DFT results

## Br adatom on Cl-precovered, Si-terminated TaSi2(10-12) (3.9 Cl/nm²), cell cross-section 1.53 nm^2
RPBE//rev-vdW-DF2 results
remark: the same calculation in rev-vdW-DF2 missed its lab check on clean surfaces
adsorbate binding energy (negative = attractive): -2.49 eV
shift in adsorption energy vs. the clean surface (positive if weaker): 0.14 eV